Zr3MoHf2Ta2C4N4 in C2/m by PET-MAD-S 1.6 (machine-learned potential) → θ$_{D}$ from the mean sound velocity 534.0 K
Ba3Sr5Ca2Zn2 in Imm2 by HSE06 → calculated E$_{g}$ 0.0 eV
HgZnSeTe in P3m1, (11-20) surface, 6.4 Å film by SevenNet-0 (machine-learned potential) → surface energy 0.1 J/m2
Pd$_{2}$CuSn$_{4}$(10$\bar{1}$1) surface in R$\bar{3}$m, 11.0 Å thick by WC (remark: doubtful) → DOS within ~0.2 eV of E$_{F}$ 0.348 states/eV per atom
zinc diarsenide (ZnAs$_{2}$) in I4$_{1}$22, neutral As on the Zn site (As$_{\mathrm{Zn}}$), supercell size: 24 atoms, chemical potential limit: Zn-rich by PET-MAD-S 1.6 (machine-learned potential) → formation enthalpy 2.1 eV
Zr$_{2}$InC in R$\bar{3}$m, Sn replacing In (Sn$_{\mathrm{In}}$), sublattice concentration 1/7 by PBEsol → ΔE$_{sub}$ -0.5 eV
half-Heusler TiPtGe in F$\bar{4}$3m, Sr replacing Ti (Sr$_{\mathrm{Ti}}$), sublattice concentration 1/8 by HSE06 → calculated largest eigenvalue gap in the neighborhood of the Fermi level 1.186 eV, calculated energy of the lowest unoccupied state relative to the highest occupied state 0.000 eV
Ca3Ni2Ga3 in P-1, neutral Ca vacancy (14-fold site), 32-atom cell by r2SCAN+rVV10 → DOS within ~0.4 eV of E$_{F}$ 0.535 states/eV per atom
Hf$_{3}$S$_{4}$Te$_{2}$ in P$\bar{3}$m1, neutral S-site vacancy (V$_{\mathrm{S}}$) (site 2 of 2), 36-atom host supercell, chemical potentials taken from the elemental phases by r2SCAN (remark: doubtful: it includes the strain energy of another functional's geometry) → formation enthalpy 4.6 eV
MAX-phase Zr$_{2}$GaC(10$\bar{1}$0) surface, 14.3 Å thick by PBEsol → surface energy 2.4 J/m2
MgLa2InN in P4/mmm, Pb substituting for Mg, 1 in 6 by MS1 → DOS within ~0.4 eV of E$_{F}$ 0.381 states/eV per atom
ordered PtS$_{0.5}$Se$_{1.5}$ in Cm, two-dimensional (2D) nanosheet, 2-layer by LDA (remark: doubtful) → electron affinity χ 5.2 eV
K$_{2}$HfH$_{6}$ in P$\bar{6}$2m by PBEsol → enthalpy of formation -0.4 eV atom⁻¹
IrPtCuAl in F-43m by rev-vdW-DF2 (remark: doubtful) → DOS within ~0.4 eV of E$_{F}$ 0.403 states/eV per atom
AuCuF$_{6}$(010) surface in P2$_{1}$/c, 5.5 Å thick by PBEsol → ⟨d$_{NN}$⟩ 1.856 angstrom, slab thickness d between the centres of the outermost atoms 5.365 angstrom, smallest interatomic separation 1.716 angstrom
Zn$_{2}$GaNO$_{2}$ in Cmc2$_{1}$, Pb replacing Ga (Pb$_{\mathrm{Ga}}$), sublattice concentration 1/6 by MACE-MPA-0+D3(BJ) (machine-learned potential) → ΔE$_{sub}$ 3.2 eV
Ba$_{2}$MnB$_{2}$O$_{6}$ in C2/m by PBEsol (remark: not the ground state) → lowest optical-branch frequency at the BZ center (negative for an imaginary mode) 70.09 cm^-1
ZrTeSe$_{4}$ in C2/m by HSE06+D3 → calculated E$_{g}$ 1.0 eV
CaRhSiN(100) surface in P4/nmm, 7.7 Å thick by r2SCAN → ⟨d$_{NN}$⟩ 2.006 angstrom, slab thickness d between the centres of the outermost atoms 6.003 angstrom, smallest interatomic separation 1.657 angstrom
Cu$_{5}$Ge in C2/m by r2SCAN → smallest interatomic separation 2.507 angstrom
ZrAuGa(110) surface in Pnma, 3.4 Å thick by r2SCAN → ⟨d$_{NN}$⟩ 2.676 angstrom, slab thickness d between the centres of the outermost atoms 3.262 angstrom, smallest interatomic separation 2.648 angstrom
CsAgO in I4/mmm, neutral interstitial Cu (Cu$_{\mathrm{i}}$), 36-atom host supercell, chemical potentials taken from the elemental phases by PBEsol → formation enthalpy 1.2 eV
Mg2RuPt9 in P4/mmm, Au substituting for Pt (site 3 of 4), 1 in 18 by PET-MAD-S 1.6 (machine-learned potential) → ΔE$_{sub}$ 0.4 eV
Nb$_{6}$AsPS$_{12}$ in Pm by r2SCAN → DOS within ~0.4 eV of E$_{F}$ 0.422 states/eV per atom